Calculated properties

According to PET-OMat-S (machine-learned potential), Nb2MoN3 (I4/mmm) has a c11 of 345.7 GPa, a c12 of 329.9 GPa, a c13 of 161.5 GPa, a c33 of 336.7 GPa and a c44 of -0.61 GPa.
At the PET-OMat-S (machine-learned potential) level, Na2LiCu3Ge6 (R32) shows a c11 of 32.37 GPa, a c12 of 31.80 GPa, a c13 of 19.23 GPa, a c33 of 62.43 GPa and a c44 of 6.75 GPa.
According to PBEsol, MnCoLi2 (P4/mmm) (remark: doubtful: the cell is unstable against strain in DFT) has a c11 of 79.35 GPa, a c12 of 114.0 GPa, a c13 of 20.65 GPa, a c33 of 131.2 GPa and a c44 of 34.17 GPa.
According to PBEsol, Mo3P2 (P4/mbm) (remark: doubtful: the cell is unstable against strain in DFT) has a c11 of 203.3 GPa, a c12 of 357.2 GPa, a c13 of 200.3 GPa, a c33 of 332.0 GPa and a c44 of 130.1 GPa.